1. an isolated pair of neutral Sb and Re atoms, lowest electronic state found, spin-unrestricted: scalar-relativistic LDA (remark: unlike r2SCAN's) net number of unpaired spins (0.45 Å apart) 2, net number of unpaired spins (1.8 Å apart) 2, net number of unpaired spins (2.4 Å apart) 2
2. an isolated pair of neutral S and La atoms, lowest electronic state found, spin-unrestricted: scalar-relativistic r2SCAN (remark: spin-contaminated, so the true ground state's may differ) net number of unpaired spins (0.3 Å apart) 3, net number of unpaired spins (1.4 Å apart) 1, net number of unpaired spins (1.5 Å apart) 1
3. isolated system of one neutral hydrogen atom and one neutral indium atom, spin treatment: unrestricted, state: lowest found: scalar-relativistic PBE0 (remark: unlike r2SCAN's) net number of unpaired spins (0.8 Å apart) 0.00
4. isolated system of one neutral arsenic atom and one neutral molybdenum atom, spin treatment: unrestricted, state: lowest found: scalar-relativistic LDA (remark: unlike r2SCAN's) net number of unpaired spins (1.3 Å apart) 1